Calculated properties

DFT-r2SCAN predicts that KZrPO5 (C2/c) has an average nearest-neighbor distance at the 3-coordinate K site of 2.580 angstrom.